1. S-doped Cu Σ17(410) grain boundary (tight substitutional site): LDA (SIESTA, unrelaxed, minimal basis) area-specific resistance (ASR) 0.6589 fΩ m²
2. (11-23) grain boundary in Ru with S at interstitial site 2 and a vacancy at the expanded site: LDA (CP2K, on a learned potential's structure, transmission mesh ang: 180) area-specific resistance (ASR) 0.8821 fΩ m²
3. a Σ5(310) grain boundary in Cu with its tight atom taken out: r²SCAN (our DFT code, on a learned potential's structure) area-specific resistance (ASR) 0.1636 fΩ m²
4. a Σ7(123) grain boundary in Cu with O in hole 1: r²SCAN (our DFT code, on a learned potential's structure) area-specific resistance (ASR) 0.8002 fΩ m²
5. carbon-decorated Σ5(310) grain boundary of molybdenum (solute in interstice 1, 2-fold supercell): r²SCAN (CP2K, on a learned potential's structure) area-specific resistance (ASR) 0.9807 fΩ m²
6. Σ9(221) grain boundary in Mo, second form, with its roomy atom taken out, in a 3-fold cell: LDA (SIESTA, on a learned potential's structure, single-ζ) area-specific resistance (ASR) 0.869 fΩ m²
7. (10-14) GB in Ru (model 2): LDA (CP2K, on a learned potential's structure) area-specific resistance (ASR) 0.5075 fΩ m²
8. a (10-14) grain boundary in Ru with C for its tight atom: r²SCAN (our DFT code, on a learned potential's structure) area-specific resistance (ASR) 0.7564 fΩ m²
9. a Σ5(310) grain boundary in Mo with O in hole 3: LDA (SIESTA, on a learned potential's structure, single-ζ) area-specific resistance (ASR) 0.8486 fΩ m²
10. a Σ3(111) grain boundary in Mo with S for its roomy atom: LDA (SIESTA, on a learned potential's structure, single-ζ) area-specific resistance (ASR) 1.152 fΩ m²
11. Ru (11-21) GB + O interstitial (site #3): LDA (SIESTA, unrelaxed, minimal basis) area-specific resistance (ASR) 0.3541 fΩ m²
12. Ru (10-11) GB with C segregated to interstitial site 1 and O to interstitial site 3: r²SCAN (CP2K, on a learned potential's structure) area-specific resistance (ASR) 1.191 fΩ m²